{"compound": "low-cristobalite SiO2(101) with 4.9 single silanol groups per square nanometre", "system": "reaction O-SiH(NMe2)2* + OH → O-Si(NMe2)2(OH)* + H (ligand's substitution by a radical; following O-H* + SiH(NMe2)3 → O-SiH(NMe2)2* + HNMe2; the grafted Si is bonded to one O of the surface), 1.63 nm² cell", "method": "r2SCAN+rVV10", "Bader charge of the reacting Si atom at the transition state [e]": 3.24, "Bader charge of the reacting H atom at the transition state [e]": -0.21, "Bader charge of the reacting O atom at the transition state [e]": -1.42}
{"compound": "a-Si3N4 surface bearing 4.3 NH2 groups and 4.3 NH groups per nm²", "system": "reaction [C2H3O2]* + Hf(MeCp)2Me2 → Me* + [C2H3O2]Hf(MeCp)2Me (Hf(MeCp)2Me2 = dimethylbis(methylcyclopentadienyl)hafnium) at a full inhibitor layer of acetic acid (bound by AcOH + NH2* → C2H3O2* + NH3; 4.3 per nm²), 1.16 nm² cell", "method": "r2SCAN+rVV10", "remark": "an unconfirmed saddle; one patch of a glass that a learned potential made; the slab has a lower form", "Bader charge of the reacting Si atom at the transition state [e]": 3.04, "Bader charge of the reacting O atom at the transition state [e]": -1.37, "Bader charge of the reacting Hf atom at the transition state [e]": 2.17, "Bader charge of the reacting C atom at the transition state [e]": -0.69}